DFT results

r2SCAN+D4 run on ZnO (space group F-43m), neutral O vacancy, 32-atom cell, Zn-rich finished: formation energy = 0.84 eV
SevenNet-0 (machine-learned potential) run on AlIn2GaO6 (space group P-6m2), neutral Al-on-Ga antisite, 40-atom cell, from the pure elements finished: formation energy = -2.79 eV
PBEsol+D3 run on demicheleite-(Cl) (bismuth thiochloride), neutral antisite sulfur on the chlorine sublattice, 24-atom cell, from the pure elements (remark: doubtful: it includes the strain energy of another functional's geometry) finished: formation energy = 2.31 eV
MACE-MPA-0 (machine-learned potential) run on MnGa4 (space group Im-3m), neutral Ga-on-Mn antisite, 30-atom cell, Mn-rich finished: formation energy = 3.33 eV
PBEsol run on BiSb3Se4Te2, neutral selenium vacancy defect (site 1 of 4) in a sheet, 20-atom cell, from the pure elements finished: formation energy = 1.37 eV
LDA run on zinc orthosilicate-II, neutral lithium at an interstitial site, 28-atom cell, from the pure elements (remark: doubtful: it includes the strain energy of another functional's geometry) finished: formation energy = 0.53 eV
PW91 run on Ge3As4 (space group P-43m), neutral Ge vacancy, 28-atom cell, Ge-rich (remark: doubtful: it includes the strain energy of another functional's geometry) finished: formation energy = 0.55 eV
r2SCAN+rVV10 run on In2SeS (space group P-6m2), neutral S interstitial, 32-atom cell, from the pure elements (remark: doubtful: it includes the strain energy of another functional's geometry) finished: formation energy = -0.19 eV
PET-OMat-S+D3(BJ) (machine-learned potential) run on AlBNP (space group P3m1), neutral boron vacancy defect, 36-atom cell, from the pure elements finished: formation energy = 2.78 eV
PBE run on YSc2N3 (space group Pmmm), neutral antisite scandium on the yttrium sublattice, 24-atom cell, from the pure elements (remark: doubtful: it includes the strain energy of another functional's geometry) finished: formation energy = -0.84 eV
SevenNet-l3i5 (machine-learned potential) run on graphite (carbon) (space group P63/mmc), neutral hydrogen at an interstitial site, 48-atom cell, from the pure elements (remark: doubtful: it includes the strain energy of another functional's geometry) finished: formation energy = 0.99 eV
rev-vdW-DF2 run on W3MoSe8 (space group Pmm2), neutral Se vacancy (site 2 of 4), 24-atom cell, from the pure elements finished: formation energy = 3.09 eV
r2SCAN run on C49 zirconium disilicide, neutral zirconium vacancy defect, 30-atom cell, Si-rich finished: formation energy = 2.05 eV
PBE run on LiCrSi2O6 (space group C2/c), neutral silicon vacancy defect, 40-atom cell, from the pure elements finished: formation energy = 8.71 eV
LDA run on MgMn4O6 (space group P-1), neutral fluorine at an interstitial site, 33-atom cell, from the pure elements (remark: doubtful: it includes the strain energy of another functional's geometry) finished: formation energy = -2.93 eV
rVV10 run on SnGe2Sb2Te6 (space group Cm), neutral antimony self-interstitial, 33-atom cell, from the pure elements finished: formation energy = 1.90 eV
PBE run on YSc2Al3N6 (space group Cm), neutral nitrogen vacancy defect (site 1 of 6), 24-atom cell, from the pure elements finished: formation energy = 3.50 eV
PBE run on InGa2Al3As2P4 (space group P1), neutral In-on-Al antisite (site 3 of 3), 36-atom cell, from the pure elements (remark: doubtful: it includes the strain energy of another functional's geometry) finished: formation energy = 0.97 eV
PBE run on TaC (space group F-43m), neutral Ta vacancy, 32-atom cell, C-rich finished: formation energy = 4.10 eV
PBEsol run on Ba3ZrSn2O9 (space group P-3m1), neutral barium vacancy defect (site 2 of 2), 45-atom cell, from the pure elements finished: formation energy = 8.98 eV
PET-OMat-S+D3(BJ) (machine-learned potential) run on LaScAl2O6 (space group Imm2), neutral scandium vacancy defect, 40-atom cell, from the pure elements finished: formation energy = 11.82 eV
PBEsol run on Sn3GeSi8 (space group Cm), neutral silicon vacancy defect (site 1 of 8), 36-atom cell, from the pure elements (remark: doubtful) finished: formation energy = 1.40 eV
PBE run on Hf3Ge3N8 (space group Imm2), neutral germanium vacancy defect (5-fold site), 28-atom cell, from the pure elements (remark: doubtful: it includes the strain energy of another functional's geometry) finished: formation energy = 3.22 eV
r2SCAN run on WMoP3As (space group Cm), neutral antisite arsenic on the molybdenum sublattice, 36-atom cell, from the pure elements (remark: doubtful: it includes the strain energy of another functional's geometry) finished: formation energy = 4.16 eV